DFT results

Task: estimate the transition-state theory on rev-vdW-DF2//r2SCAN+rVV10 result for the reaction N-AlMe2* + N → N-AlMe(CH2)* + NH (hydrogen abstraction by a radical; following N-H* + AlMe3 → N-AlMe2* + CH4; the grafted Al is bonded to one N and one NH2 of the surface) on AlN(10-10), with one NH2 on each top Al and one H on each top N (0.93 nm² cell) (remark: not checked against measurements).
Answer: log_10 r for barrier crossing from the gas phase (r in s⁻¹ per unoccupied site, p = 1 Torr, T = 100 °C) 0.4, log_10 r for barrier crossing from the gas phase (r in s⁻¹ per unoccupied site, p = 1 Torr, T = 200 °C) 1.4, log_10 r for barrier crossing from the gas phase (r in s⁻¹ per unoccupied site, p = 1 Torr, T = 300 °C) 2.0, log_10 r for barrier crossing from the gas phase (r in s⁻¹ per unoccupied site, p = 1 Torr, T = 400 °C) 2.5 and lg(k/s⁻¹) for passage over the barrier from the adsorbed state at 100 °C 6.3

Q: What does r2SCAN ΔSCF on r2SCAN+rVV10 geometries give for a Ga atom (in C2H6Ga; bonded to 2 C, and to 2 O of the surface) of reacted GaMe3 (split into C2H6Ga (on O) and CH3 (on Ga)) on OH-terminated amorphous InGaZnO4 (6.9 OH nm⁻²) (coverage 0.86 per nm²) (remark: its lab check passed, but had no case like this; one small patch, and a learned potential made the glass; the surface is metastable, as it has a lower form; other products may be lower)?
A: The Ga 2p3/2 binding energy shift relative to the substrate peak is 0.05 eV, the initial-state component of the Ga 2p3/2 binding energy shift with respect to the substrate line is -0.06 eV and the final-state component of the Ga 2p3/2 CLS (referenced to the substrate line) is 0.11 eV.

Task: estimate the rev-vdW-DF2 result for SiCl(CH3)3(ads) on Co(0001).
Answer: adsorption zero-point energy difference, adsorbed minus free state 0 eV, net Bader charge of the adsorbate -0.01 e, work function shift on adsorption at 1 adsorbate per 0.85 nm² -1.31 eV and ω_max of the adsorbate (harmonic) 3030 1/cm

Q: What does r2SCAN+rVV10 give for AsEt3 adsorbed on bare Cu(111) (coverage 0.67 per nm², intact)?
A: The adsorption-induced deformation energy of the surface is 0.05 eV, the E(adsorbate in adsorbed geometry) − E(relaxed free adsorbate) is 0.10 eV, the interaction term of the adsorption energy, with adsorbate and surface in their deformed geometries is -1.94 eV and the nonlocal correlation contribution to the adsorption energy (dispersion) is -0.65 eV.

Q: What does PBE0-D3(BJ)//ωB97X-D3(BJ) give for the product complex of the gas-phase reaction CoCp(CO)2 + Si(NH2)4 → Co(NH2)(CO)2 + Si(NH2)3(cyclo[CHCHCHCHCH]) (singlet; second reactant: a molecular model of an amino group; surface modeled: silicon nitride) (remark: not checked against measurements)?
A: The enthalpy at 298 K with respect to the infinitely separated reactants is 121.9 kJ/mol.

Q: What does ωB97M-V without VV10//ωB97X-D3(BJ) give for gaseous Sb(NMe2)3 (name: tris(dimethylamido)antimony)?
A: The total dipole moment is 0.31 D.

Task: estimate the ωB97M-V/SMD//B3LYP-D4 with 12 explicit outer waters result for the acid–base equilibrium [Co(C3H4N2)(H2O)5]²⁺ ⇌ H⁺ + [Co(C3H4N2)(OH)(H2O)4]⁺ in aqueous medium (ligand, in any protonation state: imidazole) (remark: this method missed its lab check; the method's mean absolute error on like measurements is 1.6 log units).
Answer: −log₁₀ Ka (T = 25 °C) 9.3 and ΔrG⦵(25 °C) 53.0 kJ/mol

Q: What does r2SCAN+rVV10 give for Hf0.5Zr0.5O2:Ti (Pca2₁, Ti on 3.12% of cation sites) (stress-free, one quasi-random Zr16Hf15TiO64 cell)?
A: The mean Born dynamical charge of Ti is 5.21 e, the mean Born dynamical charge of Hf is 5.27 e, the mean Born dynamical charge of Zr is 5.34 e and the mean Born dynamical charge of O is -2.65 e.

Task: estimate the r2SCAN result for an O atom (bonded to 2 Ga and 1 Zn; 3.27 Å from the defect) at an O vacancy (charge 0; the missing O was bonded to 2 Ga and 2 Zn; nearest metals Zn at 1.7 Å, Ga at 1.8 Å, Ga at 1.8 Å, Zn at 2.6 Å and Zn at 3.1 Å) in amorphous Ga-Zn oxide (Ga:Zn = 1:1) (remark: not checked against measurements; a learned potential made the glass; with the core hole its sign may differ).
Answer: initial-state ΔBE(O 1s) vs. the O mean in the defect-free film -0.03 eV and initial-state ΔBE(O 1s) vs. the same atom without the defect -0.11 eV

Q: What does ωB97M-V//r2SCAN+rVV10 give for the reaction [C4H7O2]* + HfCp(NMe2)3 → NMe2* + [C4H7O2]Hf(C5H5)(NMe2)2* (HfCp(NMe2)3 = (cyclopentadienyl)tris(dimethylamido)hafnium) at a full inhibitor layer of butanoic acid (bound by nPrCOOH + OH* → C4H7O2* + H2O; 5.0 per nm²), less one molecule per cell, on amorphous HfO2 surface with an OH density of 6.7 nm⁻² (1.19 nm² cell) (remark: not checked against measurements; from a constrained structure, not a true saddle; one patch of a glass that a learned potential made)?
A: The TS energy relative to separated reactants is 2.89 eV and the reaction barrier from the adsorbed state is 4.05 eV.

Task: estimate the unimolecular rate theory on CCSD(T)//PBE0-D3(BJ) result for gaseous Cu(P(CH3)3)Cp (10 Pa in 100 Pa of N2) (remark: the same calculation in ωB97M-V missed its lab check on main-group rates).
Answer: decadic logarithm of the maximum total rate coefficient for single-step unimolecular decomposition in s⁻¹ at 100 °C -13.8, decadic logarithm of the maximum total rate coefficient for single-step unimolecular decomposition in s⁻¹ at 200 °C -6.9, decadic logarithm of the maximum total rate coefficient for single-step unimolecular decomposition in s⁻¹ at 300 °C -2.4, decadic logarithm of the maximum total rate coefficient for single-step unimolecular decomposition in s⁻¹ at 400 °C 0.7 and T at which k_uni,max = 0.01 s⁻¹ (upper bound, all one-step unimolecular decomposition channels) 310 °C

Q: What does r2SCAN give for an In dangling bond (backed by two P and one O) near the interface of HfO2 on In-terminated InP(001) (0.9 Å into the InP from interface 2, the lower cation-terminated (001) face of InP against HfO2, total charge +1, reaction: In-H + H in a bond of the channel → bare In + H2) (remark: one path at one site in one model; the bonds that change differ from those named; the reactants have a lower arrangement; the products have a lower arrangement; not checked against measurements)?
A: The reaction energy is -0.79 eV.

Q: What does LDA give for wurtzite Al0.67Sc0.33N with Gd on 2.08% of the cation sites (stress-free, one quasi-random Al31Sc16GdN48 cell, uniform polarization reversal through the layered hexagonal structure) (remark: not checked against measurements)?
A: The polarization reversal barrier is 55.5 meV per formula unit and the energy difference between the reversed and initial states at fixed dopant positions is 6.2 meV per formula unit.

Q: What does ωB97M-V//ωB97X-D3(BJ) give for gaseous RhMeF2 (name: difluoro(methyl)rhodium) (remark: the singlet is spin-contaminated, so the true gap is probably about twice this)?
A: The triplet-to-singlet electronic energy change is 0.35 eV.

Q: What does HSE06 on r2SCAN geometries give for an O atom (bonded to 2 In and 1 Ga; 2.69 Å from the defect) at an O vacancy (charge 0; the missing O was bonded to 1 In and 2 Ga; nearest metals Ga at 1.3 Å, Ga at 1.6 Å, In at 2.2 Å, In at 3.4 Å and Ga at 3.4 Å) in amorphous In-Ga-Zn oxide (In:Ga:Zn = 1:4:1) (remark: such values missed their lab check; a learned potential made the glass)?
A: The ¹⁷O quadrupolar coupling constant C_Q is 5.49 MHz.

Q: What does r2SCAN+rVV10 give for a single Mo adatom on the Ta(110) surface whose outermost layer is one-quarter Bi (remark: not checked against measurements; the adatom is metastable, as it's lower once it enters or rearranges the surface; it may sink or react before it hops; a lower route may have been missed; the adatom is partly embedded, or the surface buckles under it; probably depends on the cell's size; the added element's arrangement is assumed)?
A: The Ea for hopping along the second-fastest diffusion direction is 1.127 eV.